With r²SCAN, we obtain for monoclinic C4Cr2HfTa (P2/m, monoclinic) (remark: not the ground state) a formation energy of -0.42 eV per atom.